{"compound": "NbSi₂", "system": "(0001)-oriented film, about 13 Å thick, with Mo for the outermost Nb", "method": "vdW-DF2", "density of states within about 0.2 eV of the Fermi level [states/eV per atom]": 0.534}
{"compound": "CSi3", "space_group": "R3m", "system": "(11-20) surface, 5.1 Å film", "method": "PBEsol", "density of states within about 0.2 eV of the Fermi level [states/eV per atom]": 0.377}